Computed values

| Formula | Symmetry | Case | Theory | Remark | Result |
|---|---|---|---|---|---|
| Sr₂AgCd | #38 | - | HSE | - | cell volume per atom 34.8 Å³ per atom |
| YZrSnC | P-6m2 | - | PET-OMAD-S (machine-learned potential) | - | Hill shear modulus 60.85 GPa; Young's modulus E in the Hill approximation 152.3 GPa; elastic stiffness c11 177.8 GPa; elastic stiffness c12 67.25 GPa; elastic stiffness c13 57.00 GPa; elastic stiffness c33 199.6 GPa |
| Ta4W3 | I4/mmm | - | MACE-MPA-0 (machine-learned potential) | - | Hill shear modulus 88.03 GPa; Young's modulus E in the Hill approximation 238.9 GPa; elastic stiffness c11 439.5 GPa; elastic stiffness c12 197.8 GPa; elastic stiffness c13 198.9 GPa; elastic stiffness c33 437.1 GPa |
| BaMg₂S₃ | #164 | - | GGA-PBEsol | - | ΔEf -1.59 eV/atom |
| YIn₂AlN₄ | #82 | same cell size and shape as ScIn₂AlN₄ | r²SCAN | - | calculated min. direct gap 2.216 eV |
| AgInSn₂ | #25 | - | v2-sregTM | doubtful | DOS near EF (about ±0.2 eV) 0.381 states/eV per atom |
| GeSi₈C | #160 | - | GGA-PBEsol | without LO-TO splitting | maximum zone-center phonon frequency (no LO-TO splitting) 721 cm-1 |
| Al3Ga5C2O8 | P1 | - | r²SCAN | - | electron effective mass m* 0.34 mₑ |